r2SCAN with hybrid band edges run on film of amorphous Y0.9Zn0.1O1.45 on GaN (remark: a learned potential made the glass) finished: hole tunneling barrier = 1.021 eV
r2SCAN+rVV10 run on Pmn21 WTe2(001) on I41/a HfGeO4(112) (remark: this method failed a lab check: work of separation) finished: work per unit area to separate the interface into two free surfaces = 0.45 J/m^2
r2SCAN+rVV10 with HSE06 band edges run on I4/mmm TiH2(101) on P4/nmm BiOF(001) (remark: this method failed a lab check: a barrier's change between two metals on one substrate) finished: E_F − E_v at the interface = 4.10 eV
r²SCAN run on Mo on AlGaAs2(001) finished: interfacial energy σ = 1.48 J/m^2
r2SCAN with HSE06 band edges run on film of YIn on Si(110) (remark: this method failed its lab check) finished: E_c − E_F at the interface = 0.37 eV, E_F − E_v at the interface = 0.75 eV
r2SCAN+rVV10 with HSE06 band edges run on monoclinic AlGa3N4(010) [wurtzite (11-20)] on cubic CuBr(110) finished: valence band offset E_v(AlGa3N4) − E_v(CuBr) = -1.24 eV, conduction band offset E_c(AlGa3N4) − E_c(CuBr) = 0.30 eV
HSE06 + SOC run on junction between In0.6875Al0.3125As and Al0.6875Ga0.3125As0.3125Sb0.6875, pseudomorphic on InP(001) finished: conduction band offset E_c(Al0.6875Ga0.3125As0.3125Sb0.6875) − E_c(In0.6875Al0.3125As) = 0.716 eV, valence band offset E_v(In0.6875Al0.3125As) − E_v(Al0.6875Ga0.3125As0.3125Sb0.6875) = -0.424 eV, calculated bandgap of In0.6875Al0.3125As = 1.003 eV, calculated bandgap of Al0.6875Ga0.3125As0.3125Sb0.6875 = 1.295 eV
r2SCAN+rVV10 run on Sr(001)/CaF2(111) (fluorite type) interface finished: interlayer distance at the interface = 2.41 Å
r²SCAN run on film of Cr3Si on AlGaAs2(001) finished: interfacial energy σ = 2.26 J/m^2
r2SCAN+rVV10 with HSE06 band edges run on thortveitite-type In2Si2O7(110) on tetragonal CaO2(001) finished: valence band offset E_v(In2Si2O7) − E_v(CaO2) = -1.45 eV, conduction band offset E_c(In2Si2O7) − E_c(CaO2) = -1.78 eV
r²SCAN run on film of Ni on GaAs(110) finished: interfacial energy σ = 0.87 J/m^2
r2SCAN+rVV10 with HSE06 band edges run on film of AlB2-type YSi2(10-11) on tetragonal WO3(001) (remark: this method failed a lab check: a barrier's change between two metals on one substrate) finished: E_c − E_F at the interface = -0.92 eV, E_F − E_v at the interface = 2.59 eV
r2SCAN+rVV10 run on I4/mmm Ca4Bi2O(001) on Fd-3m Ge(111) finished: work per unit area to separate the interface into two free surfaces = 1.04 J/m^2, shortest distance across the interface = 2.85 Å, interface dipole Δ = -1.53 eV
r²SCAN run on film of amorphous GaYO3 on SiGe (remark: a learned potential made the glass; this method failed its lab check) finished: density ρ of the insulating film = 4.961 g/cc, electronic dielectric constant of the gate insulator = 3.523
HSE06 + SOC run on junction between GaAs0.8125Sb0.1875 and ZnS0.25Se0.4375Te0.3125, pseudomorphic on GaAs(110) finished: valence band offset E_v(GaAs0.8125Sb0.1875) − E_v(ZnS0.25Se0.4375Te0.3125) = 0.794 eV, calculated bandgap of GaAs0.8125Sb0.1875 = 1.042 eV, calculated bandgap of ZnS0.25Se0.4375Te0.3125 = 1.904 eV
r2SCAN+rVV10 run on F-43m CuI(110) on I-42d CdSnAs2(110) (remark: not checked against measurements) finished: valence band offset E_v(CuI) − E_v(CdSnAs2) = 0.35 eV, conduction band offset E_c(CuI) − E_c(CdSnAs2) = 1.88 eV
r2SCAN+rVV10 run on P-6m2 MoP(10-11) on Pm-3m ScF3(110) (remark: this method failed a lab check: work of separation) finished: work per unit area to separate the interface into two free surfaces = 0.72 J/m^2
r2SCAN with HSE06 band edges run on film of Mo2N on Ge(111) (remark: this method failed its lab check) finished: E_c − E_F at the interface = 0.63 eV, E_F − E_v at the interface = 0.02 eV
r2SCAN+rVV10 with HSE06 band edges run on film of tetragonal PdHg(101) on scheelite-type SrZnF4(101) (remark: this method failed a lab check: a barrier's change between two metals on one substrate) finished: E_c − E_F at the interface = 3.01 eV, E_F − E_v at the interface = 4.65 eV
r2SCAN+rVV10 run on cubic CeO2(111) on rhombohedral CrGeTe3(0001) finished: work per unit area to separate the interface into two free surfaces = 0.47 J/m^2, shortest distance across the interface = 3.19 Å, interface dipole Δ = 0.19 eV
r2SCAN+rVV10 run on Al(001)/CoSi(001) (FeSi type) interface finished: interlayer distance at the interface = 1.69 Å
r2SCAN+rVV10 run on P63/mmc Zr(0001) on Pbca ZnAs(001) (remark: this method failed a lab check: work of separation) finished: work per unit area to separate the interface into two free surfaces = 2.69 J/m^2
r2SCAN+rVV10 with HSE06 band edges run on film of hexagonal ZrNi3(10-10) on tetragonal Ga2AsP(100) [zincblende (110)] (remark: this method failed a lab check: a barrier's change between two metals on one substrate) finished: E_c − E_F at the interface = 0.98 eV, E_F − E_v at the interface = 0.78 eV
r2SCAN with HSE06 band edges run on film of TaN on CdZnTe2(110) (remark: this method failed a lab check: a barrier's change between two contacts on one III–V crystal; this method failed a lab check: a barrier's change between two nitrides or other such compounds on Si or Ge) finished: E_c − E_F at the interface = 0.64 eV, E_F − E_v at the interface = 0.83 eV